Within r2SCAN, tetragonal EuLaPo2 (P4/mmm, No. 123) is found to have a wavenumber of the lowest-lying optical phonon at the Brillouin zone centre (negative if imaginary) of 38.89 cm-1. tetragonal In2Co2LaB (P4/mmm, No. 123) was studied in r2SCAN, where its wavenumber of the lowest-lying optical phonon at the Brillouin zone centre (negative if imaginary) equals 90.11 cm-1. rhombohedral ZnCuIrCa (R3m, No. 160) was studied in r2SCAN, where its wavenumber of the lowest-lying optical phonon at the Brillouin zone centre (negative if imaginary) equals 84.18 cm-1. LaThN2I (P21/m) (at 3 GPa) was studied in MACE-MPA-0 (machine-learned potential), where its wavenumber of the lowest-lying optical phonon at the Brillouin zone centre (negative if imaginary) equals 41.50 cm-1. tetragonal AlPdSrSi2 (I-4m2, No. 119) was studied in PBEsol, where its wavenumber of the lowest-lying optical phonon at the Brillouin zone centre (negative if imaginary) equals 83.81 cm-1, its e-ph resistivity at 300 K (I ∥ ab) equals 14.97 μΩ·cm, its e-ph resistivity at 300 K (I ∥ c) equals 23.05 μΩ·cm, its total EPC strength λ equals 0.278 and its average distance an electron travels between collisions at 300 K equals 12.83 nm. cubic antiperovskite SnCa3O was studied in vdW-DF2, where its wavenumber of the lowest-lying optical phonon at the Brillouin zone centre (negative if imaginary) equals 103.1 cm-1. rock-salt tantalum monocarbide (under biaxial strain of -0.5% in the (110) plane) was studied in PBEsol, where its wavenumber of the lowest-lying optical phonon at the Brillouin zone centre (negative if imaginary) equals 563.4 cm-1. TiAgB (Cmcm) was studied in r2SCAN, where its wavenumber of the lowest-lying optical phonon at the Brillouin zone centre (negative if imaginary) equals 143.7 cm-1.